Computed values

| Crystal | Symmetry | System | Theory | Remark | Result |
|---|---|---|---|---|---|
| HfNbZr<sub>2</sub>Ti<sub>2</sub>N<sub>6</sub> | Pm | vanadium substitutional on zirconium (site 1 of 2), sublattice concentration 1/4 | DFT-PBEsol | - | lattice constant a 4.384 Å; lattice constant b 4.383 Å; lattice constant c 6.912 Å; mean distance from the doped site to its 6 nearest neighbours 2.143 Å; change in volume per atom -2.606 % |
| (010) In<sub>2</sub>Ga<sub>2</sub>As<sub>3</sub>Sb surface | Cm | 4.2 Å thick layer | DFT-PBEsol | - | surface energy 0.44 J/m2 |
| ZrTiAl<sub>2</sub>Sb<sub>2</sub> | F222 | neutral titanium vacancy defect (Vac<sub>Ti</sub>), 36 atoms per supercell, pure elements as reference | DFT (r2SCAN) | doubtful: it includes the strain energy of another functional's geometry | defect formation energy 2.55 eV |
| In4GaP4As | Cm | - | PET-OMat-S+D3(BJ) (machine-learned potential) | - | bulk modulus 64 GPa |
| ZnCd<sub>2</sub>Hg<sub>3</sub>S<sub>3</sub>Te<sub>3</sub> | Cm | - | DFT (r2SCAN) | - | density 6.473 g/cm³; mean distance to the nearest neighbour 2.541 Å; lattice constant a 7.569 Å; lattice constant b 13.13 Å; lattice constant c 7.510 Å; β of the conventional cell 109.6 ° |
| GeSi<sub>2</sub>O<sub>6</sub> | C222 | - | DFT-PBE | - | lattice constant a 5.168 Å; lattice constant b 9.101 Å; lattice constant c 5.698 Å; density 2.785 g/cm³; mean distance to the nearest neighbour 1.638 Å; mean distance from Si to its 4 nearest neighbours 1.624 Å |
| (110) vacancy-ordered double perovskite Cs<sub>2</sub>SnCl<sub>6</sub> surface | Fm-3m | 14.6 Å thick layer | DFT-PBEsol | - | ionization energy 7.17 eV |
| Ta2CS2 | - | sheet | WC | - | calculated band gap 0.00 eV |